DFT results

According to r²SCAN+rVV10, C14H18BrClN2 (space group P-1) has a C45 of 1.5 GPa, a C46 of -1.7 GPa and a C56 of -2.1 GPa.